Calculated properties

amorphous SiO2 surface at a coverage of 4.1 Si-CH3 groups per nm², N atom (in F2N; bonded to 2 F, and to C of the surface) of reacted NF3 (split into CH3F2N (with CH3 from the slab, with no bond to the surface) and F (on Si)), θ = 0.69 nm⁻² by r²SCAN+rVV10 (remark: one small patch, and a learned potential made the glass; other products may be lower) => N-F bond distance 1.42 Å, adsorbate–surface N–C bond length 1.46 Å, vertical position with respect to the top non-H surface atom prior to adsorption 1.7 Å